Calculations on a C atom (bonded to 3 H and Pt; one of 3 alike) of intact adsorbed Pt(MeCp)Me3 on hydroxylated monoclinic ZrO2(-111), with 4.5 bridging OH per nm² (coverage 0.75 per nm²) with PBEsol ΔSCF on r²SCAN+rVV10 geometries (remark: its lab check passed, but had no case like this) yield a binding energy Eb of the carbon 1s level with respect to the vacuum level of the surface without adsorbates (calibrated to one measured line) of 288.76 eV.

Calculations on the P_Zn defect in SeZn (net charge +1 e) with DFT (r2SCAN) yield a distance between P and its 4 nearest Se neighbours of 2.53 Å and a P–Se bond-stretching force constant (4 nearest Se neighbours) of 2.0 eV/Å².